Simulation summary

With MACE-MPA-0 (machine-learned potential), we obtain for Pb6S3SeSn4Te6 (space group C2, #5) (remark: doubtful: the cell and its end members may not have kept one structure) a mixing energy relative to Pb3Sn2Se2Te3 and Pb3Sn2S2Te3 in the Imm2 structure of 0.140 meV per atom.